r2SCAN, corrected for spin-orbit coupling predicts that seligmannite (AsCuPbS3) has a ΔHf of -0.36 eV atom⁻¹.
HSE06+D3 predicts that L12 IrMn3 has a net magnetization of 1.03 Bohr magnetons per atom.
revPBE gives Fe2O4Yb (R-3m) a calculated bandgap of 0.00 eV. Measurements on Fe2O4Yb (R-3m) find an optical gap of 0.1 eV (approximate, linear extrapolation of absorption edge, epitaxial film on YSZ, optical absorption).
SCAN gives Al14Ca12O33 (I-4) an average volume per atom of 14.4 Å3/atom.